[r2SCAN] Th4Si3Te2 (P-3m1): current spin polarization (I_maj − I_min)/(I_maj + I_min) = 0.0 %, plasma frequency maximized over polarization directions = 4.18 eV, ρλ figure of merit = 25.4 10⁻¹⁶ Ω m², ρλ along the best axis = 17.3 10⁻¹⁶ Ω m², rms Fermi velocity = 5.58 10⁵ m/s